DFT results

When VC (vanadium carbide) (Fm-3m, cubic) (tensile axis ∥ [100], all other σij = 0) is calculated with r²SCAN, the elastic modulus E in the small-strain limit is 608 GPa. We ran r²SCAN on Ge (germanium) (P63/mmc, hexagonal) (hexagonal-diamond structure, in tension along [0001], other stresses relaxed) and found that its elastic modulus E in the small-strain limit is 173 GPa.